Calculated properties

clean Mo(110) surface, surface Mo atom (bonded to 10 Mo, and to N of the adsorbate; 0.1 Å above the adsorbate-free surface's top heavy atom; one of 2 alike) beside intact adsorbed 1,2,4-triazole, at a coverage of 0.89/nm²
functional: r2SCAN+rVV10
d_min(Mo–Mo): 2.68 Å
largest bonded Mo–Mo distance: 3.20 Å
substrate–adsorbate bond distance d(Mo–N): 2.16 Å